DFT results

Crystal, Space group, Case, Functional, Density of states within about 0.2 eV of the Fermi level [states/eV per atom]
V5Ru6Zn, "Cmmm, No. 65", "(010) surface, 6.3 Å film", DFT-r2SCAN, 1.108